First-principles data

Q: What does PBE0@PBE give for PbF2 (space group Fm-3m) (at 15 GPa)?
A: The calculated smallest direct gap is 6.388 eV.
Experimentally, PbF2 (cubic, Fm-3m) at ambient pressure has a band gap of 5.0 eV.

Task: estimate the HSE06 result for KLiTe (space group P4/nmm) (+1% uniaxial strain along [001]).
Answer: calculated smallest direct gap 3.224 eV

Task: estimate the GW (G₀W₀@PBE) result for antifluorite K2Se (space group Fm-3m) (at 1 GPa).
Answer: calculated smallest direct gap 4.111 eV

Q: What does HSE06@PBE give for ordered Mg0.5Cd0.5S (space group P3m1)?
A: The calculated smallest direct gap is 2.830 eV.